Simulation summary

r2SCAN predicts that the (11$\bar{2}$0) facet of CsMoTeO$_{6}$ in P312 (10.7-Å-thick slab) has a γ$_{surf}$ of -0.12 J m⁻².

rev-vdW-DF2 predicts that the (10$\bar{1}$1) facet of Mg$_{2}$Hf$_{2}$Pt$_{3}$ in R$\bar{3}$m (11.7-Å-thick slab) (remark: doubtful: it includes the strain energy of another functional's geometry) has a γ$_{surf}$ of 1.92 J m⁻².

LAK predicts that the (11$\bar{2}$0) facet of HgSnS in P3m1 (9.9-Å-thick slab) (remark: doubtful: it includes the strain energy of another functional's geometry) has a γ$_{surf}$ of 0.03 J m⁻².

PBEsol+D3 gives the (1 0 0) facet of MgCd$_{2}$S$_{2}$Se in Imm2 (6.2-Å-thick slab) (remark: doubtful: it includes the strain energy of another functional's geometry) a γ$_{surf}$ of 0.71 J m⁻².

HSEsol gives the (0 1 0) facet of AgCuAu$_{2}$Sn$_{2}$ in Cmme (13.3-Å-thick slab) (remark: doubtful: it includes the strain energy of another functional's geometry) a γ$_{surf}$ of 0.88 J m⁻².

optB88-vdW predicts that the (100) surface of SrMg2Rh2 in P4/mbm (7.8 Å film) (remark: doubtful: it includes the strain energy of another functional's geometry) has a γ$_{surf}$ of 1.61 J m⁻².

LDA gives the (1 0 0) facet of NbGeAs in P4/nmm (10.7-Å-thick slab) (remark: doubtful: it includes the strain energy of another functional's geometry) a γ$_{surf}$ of 1.82 J m⁻².

r2SCAN gives the (1 1 0) facet of RuPt in P4/mmm (11.4-Å-thick slab) a γ$_{surf}$ of 2.61 J m⁻².

PBEsol gives the (0 1 0) facet of LuO$_{2}$ in C2/m (7.1-Å-thick slab) a γ$_{surf}$ of 1.49 J m⁻².

LDA gives the (1 1 0) facet of Y$_{4}$AgZn in P4/mmm (7.5-Å-thick slab) (remark: doubtful: it includes the strain energy of another functional's geometry) a γ$_{surf}$ of 1.08 J m⁻².

HSE06 gives the (1 1 0) facet of V$_{2}$NbTa$_{2}$C$_{5}$ in I4/mmm (8.7-Å-thick slab) (remark: doubtful: it includes the strain energy of another functional's geometry) a γ$_{surf}$ of 1.38 J m⁻².

EAM (force field) predicts that the (10$\bar{1}$1) facet of 9R Cu (10.8-Å-thick slab) has a γ$_{surf}$ of 1.30 J m⁻². Measurements on Cu (phase not stated) find a mean surface energy of 1.72 J/m² (at the melting point).

r2SCAN gives the (1 1 0) facet of Ba$_{5}$Ga$_{2}$Bi$_{5}$ in C2/m (9.0-Å-thick slab) a γ$_{surf}$ of 0.51 J m⁻².

vdW-DF3-opt2 predicts that the (101) surface of BaIn2Te4 in P4/nbm (10.9 Å film) (remark: doubtful: it includes the strain energy of another functional's geometry) has a γ$_{surf}$ of 0.49 J m⁻².

MACE-MPA-0 (machine-learned potential) predicts that the (1 1 0) facet of Co$_{3}$CuAl$_{4}$ in P2/m (4.6-Å-thick slab) has a γ$_{surf}$ of 1.69 J m⁻².

LDA predicts that the (110) surface of Mg4Au3Ga in P4/mmm (6.9 Å film) (remark: doubtful: it includes the strain energy of another functional's geometry) has a γ$_{surf}$ of 1.12 J m⁻².